DFT results

Task: estimate the GFN1-xTB (tight binding) result for CuPt-ordered Ga2PAs (space group R3m) (on the lattice of Al2PAs).
Answer: stiffness matrix element C44 33.59 GPa, Voigt-Reuss-Hill Poisson ratio ν_VRH 0.319, longitudinal sound speed in the polycrystalline material 5.481 km s⁻¹, transverse elastic wave velocity in the polycrystal 2.826 km s⁻¹ and Debye temperature (elastic) 339.1 K

Task: estimate the DFT-PBEsol result for Ni3SO6 (space group R3, #146) (remark: not the ground state).
Answer: stiffness matrix element C44 57.31 GPa, largest on-site spin moment 1.562 Bohr magnetons, Voigt-Reuss-Hill Poisson ratio ν_VRH 0.311, longitudinal sound speed in the polycrystalline material 6.925 km s⁻¹, transverse elastic wave velocity in the polycrystal 3.628 km s⁻¹ and Debye temperature (elastic) 580.7 K

Task: estimate the PET-OMat-S (machine-learned potential) result for Li2BiNbO6 (space group R3, #146).
Answer: stiffness matrix element C44 68.42 GPa, Voigt-Reuss-Hill Poisson ratio ν_VRH 0.243, longitudinal sound speed in the polycrystalline material 5.658 km s⁻¹, transverse elastic wave velocity in the polycrystal 3.297 km s⁻¹ and Debye temperature (elastic) 481.4 K

Task: estimate the DFT-PBE result for AuAgZn2 (space group Fm-3m).
Answer: stiffness matrix element C44 51.50 GPa and Voigt-Reuss-Hill Poisson ratio ν_VRH 0.405